Computed values

| Formula | Symmetry | Functional | Formation energy [eV/atom] |
|---|---|---|---|
| Zr15N16 | P-1 | r2SCAN+rVV10 | -1.99 |
| SnAu4P10 | R3m | r2SCAN | -0.13 |